Relaxed structures from a DFT study of an adlayer of NiCp on Al-terminated Ni2Al3(10-11)

They can include metastable forms and reference structures, such as a clean host or a free molecule. Learned potentials proposed many of the starting structures, and made any amorphous part.

A slab (Al96C25H25Ni53), relaxed in rev-vdW-DF2 with the first 80 atoms held:
199
Lattice="14.4624 0 0 -5.5086 13.3723 0 0 0 27.5" pbc="T T F"
Al 3.022 0.398 6
Al 11.372 2.069 6
Al 5.26 3.741 6
Al -0.852 5.412 6
Al 7.498 7.084 6
Al 1.386 8.755 6
Al 9.737 10.427 6
Al 3.625 12.099 6
Al 5.679 1.039 6.108
Al 8.526 1.554 6.054
Al -0.432 2.711 6.108
Al 2.414 3.226 6.054
Al 7.918 4.382 6.108
Al 10.764 4.897 6.054
Al 1.806 6.054 6.108
Al 4.652 6.569 6.054
Al 10.156 7.725 6.108
Al -1.46 8.24 6.054
Al 4.044 9.397 6.108
Al 6.891 9.912 6.054
Al -2.068 11.068 6.108
Al 0.779 11.583 6.054
Al 6.283 12.74 6.108
Al -5.333 13.255 6.054
Ni 1.365 1.507 7.418
Ni 9.716 3.178 7.418
Ni 3.604 4.85 7.418
Ni -2.508 6.521 7.418
Ni 5.842 8.193 7.418
Ni -0.27 9.864 7.418
Ni 8.081 11.536 7.418
Ni 1.969 13.207 7.418
Ni 10.133 0.478 7.528
Ni 4.022 2.149 7.528
Ni 12.372 3.821 7.528
Ni 6.26 5.492 7.528
Ni 0.148 7.164 7.528
Ni 8.498 8.835 7.528
Ni 2.386 10.507 7.528
Ni -3.725 12.178 7.528
Al 5.819 0.945 8.839
Al -0.292 2.617 8.839
Al 8.058 4.288 8.839
Al 1.946 5.96 8.839
Al 10.296 7.631 8.839
Al 4.184 9.303 8.839
Al -1.928 10.974 8.839
Al 6.423 12.646 8.839
Al 2.973 0.43 8.892
Al 8.477 1.587 8.946
Al 11.324 2.102 8.892
Al 2.365 3.258 8.946
Al 5.212 3.773 8.892
Al 10.716 4.929 8.946
Al -0.9 5.445 8.892
Al 4.604 6.601 8.946
Al 7.45 7.116 8.892
Al -1.508 8.273 8.946
Al 1.338 8.788 8.892
Al 6.843 9.944 8.946
Al 9.689 10.459 8.892
Al 0.73 11.616 8.946
Al 3.577 12.131 8.892
Al -5.381 13.287 8.946
Ni 10.275 0.383 10.257
Ni 4.163 2.054 10.257
Ni 12.514 3.726 10.257
Ni 6.402 5.397 10.257
Ni 0.29 7.069 10.257
Ni 8.64 8.74 10.257
Ni 2.529 10.412 10.257
Ni -3.583 12.083 10.257
Ni 12.932 1.025 10.366
Ni 6.82 2.696 10.366
Ni 0.708 4.368 10.366
Ni 9.058 6.04 10.366
Ni 2.946 7.711 10.366
Ni -3.166 9.383 10.366
Ni 5.185 11.054 10.366
Ni -0.927 12.726 10.366
Al -5.244 13.196 11.642
Al 5.783 0.965 11.728
Al 8.615 1.492 11.665
Al -0.316 2.632 11.711
Al 2.504 3.162 11.651
Al 8.028 4.307 11.714
Al 10.854 4.837 11.665
Al 1.919 5.981 11.716
Al 4.735 6.514 11.652
Al 10.261 7.659 11.731
Al -1.362 8.189 11.664
Al 4.152 9.321 11.719
Al 6.983 9.853 11.653
Al -1.951 10.99 11.721
Al 0.863 11.511 11.667
Al 6.404 12.66 11.706
Al 2.943 0.449 11.793
Al 11.288 2.124 11.777
Al 5.167 3.795 11.79
Al -0.938 5.478 11.769
Al 7.411 7.149 11.789
Al 9.658 10.482 11.789
Al 3.533 12.152 11.773
Al 1.322 8.798 11.871
Ni 6.971 2.605 13.133
Ni 9.195 5.936 13.129
Ni 13.102 0.913 13.156
Ni 1.281 1.545 13.242
Ni 9.647 3.221 13.22
Ni 0.892 4.251 13.164
Ni 3.107 7.604 13.162
Ni -2.989 9.266 13.189
Ni -0.352 9.919 13.246
Ni 5.358 10.928 13.166
Ni 8.013 11.602 13.246
Ni -0.753 12.605 13.194
Ni 3.524 4.918 13.253
Ni -2.603 6.57 13.275
Ni 5.75 8.244 13.258
Ni 1.886 13.271 13.276
Al -5.094 13.097 14.441
Al 3.058 0.41 14.521
Al 5.679 1.062 14.499
Al 8.691 1.445 14.489
Al 11.415 2.058 14.49
Al -0.451 2.729 14.482
Al 2.611 3.094 14.451
Al 5.268 3.721 14.524
Al 7.932 4.374 14.522
Al 10.906 4.795 14.49
Al -0.86 5.369 14.464
Al 1.789 6.087 14.483
Al 4.869 6.424 14.458
Al 7.525 7.092 14.521
Al 10.14 7.713 14.511
Al -1.233 8.109 14.48
Al 4.005 9.394 14.494
Al 7.082 9.788 14.454
Al 9.742 10.387 14.511
Al -2.087 11.079 14.51
Al 0.983 11.418 14.491
Al 3.655 12.107 14.474
Al 6.248 12.763 14.467
Al 1.393 8.747 14.712
Ni 9.725 3.163 15.875
Ni 4.117 2.083 16.009
Ni 0.181 6.935 16.026
Ni 8.604 8.784 16.008
Ni 2.601 10.555 16.051
H -1.655 4.891 17.071
H 4.692 12.216 17.239
H 2.154 13.145 17.22
C -0.97 5.688 17.345
H 6.649 10.526 17.299
H 7.854 4.793 17.416
H -2.297 7.499 17.439
H 7.583 2.098 17.515
H 1.611 2.228 17.452
C 8.522 2.644 17.545
C 8.664 4.069 17.473
C 7.469 9.83 17.465
H 9.259 11.193 17.511
C 3.799 11.639 17.472
C 2.458 12.134 17.481
C 2.691 2.185 17.585
H 3.312 4.353 17.608
C 10.062 4.372 17.592
H 0.97 4.594 17.587
H 10.498 5.368 17.633
C 0.418 5.528 17.639
C -1.307 7.064 17.554
C 8.85 10.189 17.599
C 3.463 0.991 17.73
C 9.823 2.077 17.721
C 3.582 3.301 17.675
H 6.438 7.838 17.684
C 7.357 8.421 17.703
H -2.435 13.347 17.735
H 10.05 1.02 17.82
C 10.769 3.139 17.752
C 4.829 1.369 17.908
C 4.902 2.797 17.875
H 11.843 3.024 17.883
C 9.582 9.007 17.915
C 3.76 10.264 17.86
C 1.593 11.068 17.878
H 5.793 3.402 18.012
C 0.936 6.794 18.036
C -0.13 7.745 17.984
C 8.662 7.917 17.979
H 4.617 9.609 17.994
H 0.514 11.137 18.002
H 5.655 0.686 18.092
H 10.653 8.961 18.098
C 2.405 9.921 18.119
H 8.906 6.886 18.223
H -0.076 8.799 18.235
H 1.967 6.978 18.327
H 2.066 8.96 18.478

A slab (Al96C25H25Ni53), relaxed in rev-vdW-DF2 with the first 80 atoms held:
199
Lattice="14.4624 0 0 -5.5086 13.3723 0 0 0 27.5" pbc="T T F"
Al 3.022 0.398 6
Al 11.372 2.069 6
Al 5.26 3.741 6
Al -0.852 5.412 6
Al 7.498 7.084 6
Al 1.386 8.755 6
Al 9.737 10.427 6
Al 3.625 12.099 6
Al 5.679 1.039 6.108
Al 8.526 1.554 6.054
Al -0.432 2.711 6.108
Al 2.414 3.226 6.054
Al 7.918 4.382 6.108
Al 10.764 4.897 6.054
Al 1.806 6.054 6.108
Al 4.652 6.569 6.054
Al 10.156 7.725 6.108
Al -1.46 8.24 6.054
Al 4.044 9.397 6.108
Al 6.891 9.912 6.054
Al -2.068 11.068 6.108
Al 0.779 11.583 6.054
Al 6.283 12.74 6.108
Al -5.333 13.255 6.054
Ni 1.365 1.507 7.418
Ni 9.716 3.178 7.418
Ni 3.604 4.85 7.418
Ni -2.508 6.521 7.418
Ni 5.842 8.193 7.418
Ni -0.27 9.864 7.418
Ni 8.081 11.536 7.418
Ni 1.969 13.207 7.418
Ni 10.133 0.478 7.528
Ni 4.022 2.149 7.528
Ni 12.372 3.821 7.528
Ni 6.26 5.492 7.528
Ni 0.148 7.164 7.528
Ni 8.498 8.835 7.528
Ni 2.386 10.507 7.528
Ni -3.725 12.178 7.528
Al 5.819 0.945 8.839
Al -0.292 2.617 8.839
Al 8.058 4.288 8.839
Al 1.946 5.96 8.839
Al 10.296 7.631 8.839
Al 4.184 9.303 8.839
Al -1.928 10.974 8.839
Al 6.423 12.646 8.839
Al 2.973 0.43 8.892
Al 8.477 1.587 8.946
Al 11.324 2.102 8.892
Al 2.365 3.258 8.946
Al 5.212 3.773 8.892
Al 10.716 4.929 8.946
Al -0.9 5.445 8.892
Al 4.604 6.601 8.946
Al 7.45 7.116 8.892
Al -1.508 8.273 8.946
Al 1.338 8.788 8.892
Al 6.843 9.944 8.946
Al 9.689 10.459 8.892
Al 0.73 11.616 8.946
Al 3.577 12.131 8.892
Al -5.381 13.287 8.946
Ni 10.275 0.383 10.257
Ni 4.163 2.054 10.257
Ni 12.514 3.726 10.257
Ni 6.402 5.397 10.257
Ni 0.29 7.069 10.257
Ni 8.64 8.74 10.257
Ni 2.529 10.412 10.257
Ni -3.583 12.083 10.257
Ni 12.932 1.025 10.366
Ni 6.82 2.696 10.366
Ni 0.708 4.368 10.366
Ni 9.058 6.04 10.366
Ni 2.946 7.711 10.366
Ni -3.166 9.383 10.366
Ni 5.185 11.054 10.366
Ni -0.927 12.726 10.366
Al -5.244 13.196 11.642
Al 5.783 0.965 11.728
Al 8.615 1.492 11.665
Al -0.316 2.632 11.711
Al 2.504 3.162 11.651
Al 8.029 4.307 11.714
Al 10.854 4.837 11.665
Al 1.919 5.981 11.716
Al 4.735 6.514 11.651
Al 10.261 7.659 11.731
Al -1.362 8.19 11.665
Al 4.153 9.32 11.718
Al 6.983 9.853 11.652
Al -1.95 10.99 11.722
Al 0.864 11.511 11.668
Al 6.404 12.66 11.706
Al 2.943 0.449 11.792
Al 11.289 2.124 11.777
Al 5.168 3.795 11.791
Al -0.938 5.478 11.769
Al 7.411 7.149 11.789
Al 9.658 10.482 11.79
Al 3.533 12.152 11.773
Al 1.322 8.798 11.871
Ni 6.971 2.605 13.134
Ni 9.196 5.936 13.129
Ni 13.102 0.914 13.156
Ni 1.281 1.544 13.242
Ni 9.648 3.222 13.22
Ni 0.892 4.252 13.164
Ni 3.107 7.604 13.161
Ni -2.989 9.266 13.189
Ni -0.352 9.919 13.247
Ni 5.359 10.929 13.166
Ni 8.013 11.602 13.246
Ni -0.753 12.605 13.194
Ni 3.524 4.917 13.253
Ni -2.602 6.571 13.276
Ni 5.75 8.244 13.257
Ni 1.887 13.271 13.277
Al -5.095 13.097 14.442
Al 3.058 0.409 14.519
Al 5.68 1.062 14.499
Al 8.693 1.446 14.49
Al 11.416 2.06 14.49
Al -0.45 2.729 14.483
Al 2.611 3.094 14.453
Al 5.268 3.72 14.525
Al 7.932 4.374 14.522
Al 10.906 4.796 14.49
Al -0.859 5.37 14.464
Al 1.789 6.088 14.483
Al 4.869 6.424 14.458
Al 7.524 7.09 14.52
Al 10.139 7.713 14.511
Al -1.233 8.11 14.482
Al 4.005 9.394 14.491
Al 7.083 9.787 14.453
Al 9.741 10.387 14.514
Al -2.087 11.079 14.511
Al 0.985 11.419 14.492
Al 3.655 12.108 14.474
Al 6.248 12.765 14.466
Al 1.393 8.748 14.713
Ni 9.728 3.167 15.876
Ni 4.117 2.08 16.01
Ni 0.183 6.935 16.027
Ni 8.601 8.78 16.008
Ni 2.605 10.553 16.05
H -1.667 4.9 17.065
H 4.709 12.202 17.234
H 2.174 13.138 17.238
C -0.974 5.69 17.343
H 6.678 10.558 17.297
H 7.845 4.788 17.411
H 7.59 2.094 17.518
H 1.615 2.18 17.46
C 8.526 2.644 17.547
C 8.66 4.069 17.472
H -2.285 7.511 17.454
C 7.48 9.842 17.465
H 9.3 11.163 17.536
C 3.815 11.627 17.469
C 2.476 12.125 17.49
C 2.695 2.152 17.591
H 3.285 4.328 17.628
C 10.056 4.382 17.591
H 0.957 4.577 17.568
H 10.485 5.38 17.63
C 0.413 5.516 17.631
C -1.298 7.066 17.563
C 8.868 10.168 17.612
C 3.485 0.968 17.726
C 9.83 2.086 17.725
C 3.571 3.28 17.685
H 6.403 7.872 17.66
C 7.334 8.435 17.691
H -2.399 13.319 17.726
H 10.063 1.03 17.827
C 10.77 3.153 17.755
C 3.776 10.249 17.846
C 4.846 1.365 17.903
C 4.898 2.793 17.878
H 11.844 3.045 17.887
C 9.57 8.968 17.925
C 1.612 11.057 17.885
H 5.781 3.41 18.016
C 0.944 6.775 18.035
C -0.114 7.734 17.994
C 8.625 7.898 17.975
H 4.633 9.592 17.972
H 0.534 11.127 18.016
H 5.682 0.692 18.081
H 10.636 8.895 18.121
C 2.423 9.906 18.111
H 8.842 6.862 18.213
H 1.977 6.949 18.326
H -0.052 8.786 18.254
H 2.084 8.943 18.464

A slab (Al96C25H25Ni53), relaxed in rev-vdW-DF2 with the first 80 atoms held:
199
Lattice="14.4624 0 0 -5.5086 13.3723 0 0 0 27.5" pbc="T T F"
Al 3.022 0.398 6
Al 11.372 2.069 6
Al 5.26 3.741 6
Al -0.852 5.412 6
Al 7.498 7.084 6
Al 1.386 8.755 6
Al 9.737 10.427 6
Al 3.625 12.099 6
Al 5.679 1.039 6.108
Al 8.526 1.554 6.054
Al -0.432 2.711 6.108
Al 2.414 3.226 6.054
Al 7.918 4.382 6.108
Al 10.764 4.897 6.054
Al 1.806 6.054 6.108
Al 4.652 6.569 6.054
Al 10.156 7.725 6.108
Al -1.46 8.24 6.054
Al 4.044 9.397 6.108
Al 6.891 9.912 6.054
Al -2.068 11.068 6.108
Al 0.779 11.583 6.054
Al 6.283 12.74 6.108
Al -5.333 13.255 6.054
Ni 1.365 1.507 7.418
Ni 9.716 3.178 7.418
Ni 3.604 4.85 7.418
Ni -2.508 6.521 7.418
Ni 5.842 8.193 7.418
Ni -0.27 9.864 7.418
Ni 8.081 11.536 7.418
Ni 1.969 13.207 7.418
Ni 10.133 0.478 7.528
Ni 4.022 2.149 7.528
Ni 12.372 3.821 7.528
Ni 6.26 5.492 7.528
Ni 0.148 7.164 7.528
Ni 8.498 8.835 7.528
Ni 2.386 10.507 7.528
Ni -3.725 12.178 7.528
Al 5.819 0.945 8.839
Al -0.292 2.617 8.839
Al 8.058 4.288 8.839
Al 1.946 5.96 8.839
Al 10.296 7.631 8.839
Al 4.184 9.303 8.839
Al -1.928 10.974 8.839
Al 6.423 12.646 8.839
Al 2.973 0.43 8.892
Al 8.477 1.587 8.946
Al 11.324 2.102 8.892
Al 2.365 3.258 8.946
Al 5.212 3.773 8.892
Al 10.716 4.929 8.946
Al -0.9 5.445 8.892
Al 4.604 6.601 8.946
Al 7.45 7.116 8.892
Al -1.508 8.273 8.946
Al 1.338 8.788 8.892
Al 6.843 9.944 8.946
Al 9.689 10.459 8.892
Al 0.73 11.616 8.946
Al 3.577 12.131 8.892
Al -5.381 13.287 8.946
Ni 10.275 0.383 10.257
Ni 4.163 2.054 10.257
Ni 12.514 3.726 10.257
Ni 6.402 5.397 10.257
Ni 0.29 7.069 10.257
Ni 8.64 8.74 10.257
Ni 2.529 10.412 10.257
Ni -3.583 12.083 10.257
Ni 12.932 1.025 10.366
Ni 6.82 2.696 10.366
Ni 0.708 4.368 10.366
Ni 9.058 6.04 10.366
Ni 2.946 7.711 10.366
Ni -3.166 9.383 10.366
Ni 5.185 11.054 10.366
Ni -0.927 12.726 10.366
Al -5.244 13.197 11.642
Al 5.783 0.965 11.728
Al 8.615 1.492 11.665
Al -0.316 2.633 11.711
Al 2.504 3.162 11.651
Al 8.029 4.307 11.713
Al 10.854 4.837 11.664
Al 1.918 5.982 11.717
Al 4.735 6.515 11.652
Al 10.26 7.66 11.731
Al -1.362 8.19 11.663
Al 4.152 9.321 11.72
Al 6.982 9.854 11.653
Al -1.951 10.991 11.721
Al 0.863 11.512 11.667
Al 6.404 12.66 11.707
Al 2.943 0.449 11.793
Al 11.289 2.124 11.778
Al 5.167 3.796 11.79
Al -0.938 5.478 11.769
Al 7.41 7.15 11.788
Al 9.657 10.482 11.789
Al 3.533 12.153 11.773
Al 1.322 8.799 11.871
Ni 6.971 2.606 13.133
Ni 9.195 5.936 13.128
Ni 13.102 0.915 13.158
Ni 1.28 1.545 13.243
Ni 9.647 3.222 13.22
Ni 0.892 4.253 13.164
Ni 3.107 7.605 13.163
Ni -2.989 9.267 13.188
Ni -0.352 9.92 13.246
Ni 5.357 10.93 13.167
Ni 8.013 11.603 13.247
Ni -0.754 12.606 13.194
Ni 3.523 4.919 13.253
Ni -2.602 6.571 13.275
Ni 5.749 8.245 13.259
Ni 1.886 13.272 13.277
Al -5.094 13.097 14.441
Al 3.058 0.411 14.522
Al 5.679 1.063 14.499
Al 8.691 1.448 14.49
Al 11.413 2.058 14.493
Al -0.452 2.731 14.483
Al 2.61 3.095 14.451
Al 5.268 3.722 14.522
Al 7.931 4.376 14.519
Al 10.908 4.795 14.487
Al -0.859 5.371 14.465
Al 1.788 6.089 14.486
Al 4.869 6.425 14.459
Al 7.524 7.093 14.519
Al 10.139 7.713 14.51
Al -1.234 8.111 14.478
Al 4.003 9.396 14.495
Al 7.081 9.789 14.455
Al 9.741 10.386 14.511
Al -2.088 11.08 14.51
Al 0.982 11.42 14.49
Al 3.655 12.109 14.475
Al 6.249 12.764 14.467
Al 1.392 8.749 14.713
Ni 9.724 3.171 15.874
Ni 4.118 2.085 16.009
Ni 0.178 6.94 16.026
Ni 8.602 8.781 16.006
Ni 2.598 10.56 16.052
H -1.687 4.925 17.072
H 4.67 12.247 17.24
H 2.122 13.152 17.205
C -0.996 5.716 17.347
H 6.622 10.508 17.279
H 7.856 4.836 17.389
H -2.303 7.543 17.425
H 7.565 2.145 17.518
H 1.612 2.167 17.451
C 8.508 2.684 17.546
C 8.661 4.106 17.457
C -1.318 7.096 17.545
C 7.448 9.821 17.452
H 9.223 11.204 17.502
C 3.781 11.663 17.471
C 2.435 12.145 17.474
C 2.693 2.161 17.587
H 3.24 4.349 17.577
C 10.06 4.402 17.577
H 0.928 4.599 17.607
H 10.501 5.395 17.608
C 8.824 10.195 17.593
C 3.505 0.996 17.748
C 9.804 2.11 17.734
C 3.546 3.308 17.658
C 0.388 5.542 17.65
H 6.437 7.82 17.676
C 7.35 8.412 17.696
H 10.023 1.053 17.849
C 10.759 3.165 17.755
H -2.358 13.34 17.766
C 4.857 1.423 17.918
C 4.883 2.851 17.863
H 11.831 3.045 17.891
C 9.567 9.024 17.92
C 3.753 10.289 17.866
C 1.579 11.073 17.873
H 5.754 3.488 17.99
C 0.92 6.804 18.042
C -0.135 7.766 17.978
C 8.659 7.924 17.984
H 4.614 9.643 18.008
H 0.499 11.134 17.993
H 5.705 0.771 18.115
H 10.637 8.989 18.111
C 2.401 9.934 18.122
H 8.912 6.898 18.235
H -0.071 8.822 18.222
H 1.95 6.979 18.338
H 2.07 8.972 18.485

A slab (Al96C25H25Ni53), relaxed in rev-vdW-DF2 with the first 80 atoms held:
199
Lattice="14.4624 0 0 -5.5086 13.3723 0 0 0 27.5" pbc="T T F"
Al 3.022 0.398 6
Al 11.372 2.069 6
Al 5.26 3.741 6
Al -0.852 5.412 6
Al 7.498 7.084 6
Al 1.386 8.755 6
Al 9.737 10.427 6
Al 3.625 12.099 6
Al 5.679 1.039 6.108
Al 8.526 1.554 6.054
Al -0.432 2.711 6.108
Al 2.414 3.226 6.054
Al 7.918 4.382 6.108
Al 10.764 4.897 6.054
Al 1.806 6.054 6.108
Al 4.652 6.569 6.054
Al 10.156 7.725 6.108
Al -1.46 8.24 6.054
Al 4.044 9.397 6.108
Al 6.891 9.912 6.054
Al -2.068 11.068 6.108
Al 0.779 11.583 6.054
Al 6.283 12.74 6.108
Al -5.333 13.255 6.054
Ni 1.365 1.507 7.418
Ni 9.716 3.178 7.418
Ni 3.604 4.85 7.418
Ni -2.508 6.521 7.418
Ni 5.842 8.193 7.418
Ni -0.27 9.864 7.418
Ni 8.081 11.536 7.418
Ni 1.969 13.207 7.418
Ni 10.133 0.478 7.528
Ni 4.022 2.149 7.528
Ni 12.372 3.821 7.528
Ni 6.26 5.492 7.528
Ni 0.148 7.164 7.528
Ni 8.498 8.835 7.528
Ni 2.386 10.507 7.528
Ni -3.725 12.178 7.528
Al 5.819 0.945 8.839
Al -0.292 2.617 8.839
Al 8.058 4.288 8.839
Al 1.946 5.96 8.839
Al 10.296 7.631 8.839
Al 4.184 9.303 8.839
Al -1.928 10.974 8.839
Al 6.423 12.646 8.839
Al 2.973 0.43 8.892
Al 8.477 1.587 8.946
Al 11.324 2.102 8.892
Al 2.365 3.258 8.946
Al 5.212 3.773 8.892
Al 10.716 4.929 8.946
Al -0.9 5.445 8.892
Al 4.604 6.601 8.946
Al 7.45 7.116 8.892
Al -1.508 8.273 8.946
Al 1.338 8.788 8.892
Al 6.843 9.944 8.946
Al 9.689 10.459 8.892
Al 0.73 11.616 8.946
Al 3.577 12.131 8.892
Al -5.381 13.287 8.946
Ni 10.275 0.383 10.257
Ni 4.163 2.054 10.257
Ni 12.514 3.726 10.257
Ni 6.402 5.397 10.257
Ni 0.29 7.069 10.257
Ni 8.64 8.74 10.257
Ni 2.529 10.412 10.257
Ni -3.583 12.083 10.257
Ni 12.932 1.025 10.366
Ni 6.82 2.696 10.366
Ni 0.708 4.368 10.366
Ni 9.058 6.04 10.366
Ni 2.946 7.711 10.366
Ni -3.166 9.383 10.366
Ni 5.185 11.054 10.366
Ni -0.927 12.726 10.366
Al 6.978 9.852 11.642
Al 5.791 0.965 11.713
Al 8.617 1.495 11.665
Al -0.322 2.64 11.72
Al 2.494 3.17 11.652
Al 8.025 4.315 11.728
Al 10.862 4.846 11.667
Al 1.914 5.977 11.717
Al 4.744 6.51 11.651
Al 10.272 7.647 11.721
Al -1.377 8.169 11.663
Al 4.16 9.319 11.711
Al -1.968 10.997 11.73
Al 0.868 11.523 11.664
Al 6.402 12.659 11.707
Al -5.245 13.193 11.652
Al 2.927 0.455 11.788
Al 11.286 2.134 11.773
Al 5.173 3.806 11.789
Al 7.42 7.137 11.794
Al 1.293 8.811 11.769
Al 9.655 10.48 11.79
Al 3.542 12.155 11.777
Al -0.918 5.456 11.871
Ni 6.96 2.591 13.132
Ni -0.78 12.639 13.127
Ni 13.113 0.913 13.166
Ni 0.865 4.261 13.163
Ni 9.233 5.924 13.194
Ni -2.593 6.576 13.246
Ni 3.122 7.585 13.164
Ni 5.774 8.257 13.243
Ni -2.993 9.264 13.187
Ni 5.352 10.939 13.158
Ni 7.993 11.573 13.247
Ni 1.901 13.254 13.219
Ni 1.281 1.574 13.258
Ni 9.624 3.23 13.276
Ni 3.508 4.899 13.253
Ni -0.352 9.933 13.274
Al 4.847 6.436 14.45
Al 7.128 9.75 14.441
Al 3.024 0.373 14.517
Al 5.691 1.029 14.52
Al 8.687 1.442 14.489
Al 11.373 2.038 14.473
Al -0.449 2.749 14.497
Al 2.626 3.082 14.459
Al 5.278 3.739 14.521
Al 7.894 4.372 14.501
Al 10.991 4.771 14.49
Al 1.764 6.058 14.487
Al 7.499 7.043 14.523
Al 10.136 7.74 14.51
Al -1.256 8.082 14.475
Al 1.422 8.779 14.465
Al 4.018 9.407 14.483
Al 9.776 10.44 14.514
Al -2.064 11.09 14.509
Al 0.926 11.49 14.489
Al 3.65 12.063 14.491
Al 6.246 12.763 14.468
Al -5.147 13.126 14.453
Al -0.846 5.41 14.713
Ni 1.98 13.202 15.875
Ni 6.35 5.425 16.009
Ni 0.359 7.225 16.026
Ni -3.636 12.107 16.006
Ni 12.4 3.604 16.053
H 1.547 9.702 17.077
H 9.831 2.966 17.179
H 11.717 1.031 17.259
C 1.055 8.771 17.349
H 8.516 13.364 17.276
H 5.243 0.906 17.405
H -1.124 9.328 17.386
C -5.014 12.83 17.45
C 6.228 0.447 17.467
C 7.48 1.138 17.547
C 11.873 2.085 17.484
H 7.61 2.217 17.518
C 10.872 3.105 17.46
H 5.309 7.707 17.45
C -0.352 8.573 17.525
H 8.775 10.684 17.506
H 3.911 5.371 17.558
C 4.989 5.484 17.648
C 5.725 6.71 17.586
H 2.787 7.384 17.649
C 9.58 11.411 17.596
H 0.245 11.623 17.622
C 0.99 12.415 17.585
C 1.78 0.044 17.69
C 8.513 0.166 17.727
H 2.014 1.107 17.667
C 1.713 7.547 17.671
H 9.573 0.374 17.833
C 7.11 6.402 17.756
H 7.925 7.122 17.782
C 2.401 12.25 17.753
C 13.103 2.688 17.89
C 11.483 4.336 17.854
C 5.919 4.422 17.857
C 7.229 4.989 17.923
C -3.525 11.126 17.922
H 2.928 11.308 17.885
H 5.66 3.373 17.979
H 10.976 5.293 17.959
C -0.556 7.231 17.962
C -2.812 12.362 17.981
H -0.413 2.179 18.051
C -1.606 4.067 18.127
H 8.154 4.451 18.123
C 0.722 6.597 18.052
H -3.118 10.136 18.114
H -1.521 6.79 18.19
H -1.763 12.484 18.231
H 0.928 5.575 18.357
H -0.878 4.773 18.497
